First-principles data

cubic boron nitride, native B interstitial, charge 0, spin 1/2, about C2v symmetry, nucleus: B with 3 N at 1.54 to 1.57 Å and 1 B at 1.55 Å, 2.33 Å from the atom with the most spin, mean of 2 alike | r2SCAN on HSE06 geometries | ¹¹B quadrupolar coupling constant C_Q -1.81 MHz | Voronoi atomic spin population ρ 0.137 electrons